DFT results

GaN, point defect W(Ga), charge +1, spin 1, about C3v symmetry, nucleus: Ga with 4 N at 1.93 to 1.98 Å, 3.24 Å from the atom with the most spin, mean of 6 alike
functional: HSE06 hybrid DFT
⁶⁹Ga quadrupole coupling constant: 13.7 MHz
electric field gradient asymmetry parameter: 0.45
atomic spin population (Voronoi partitioning): 0.014 electrons
integrated s spin density inside the atomic PAW sphere: 0.006 electrons
spin-up minus spin-down p occupation in the atom's PAW sphere: 0.009 electrons
d-orbital spin population in the atom's PAW sphere: 0.001 electrons

beta-Ga2O3 (space group No. 12), Li(Ga)–Sn(Ga) center, charge +1, spin 1, on the Ga site with 4 O at a mean 1.84 Å and the Ga site with 6 O at a mean 2.00 Å, about Cs symmetry, nucleus: Ga with 4 O at 1.82 to 1.86 Å, 3.31 Å from the atom with the most spin, mean of 2 alike
functional: PBEsol on HSE06 geometries
remark: the sign means little, as η is near 1
⁶⁹Ga quadrupole coupling constant: 17.3 MHz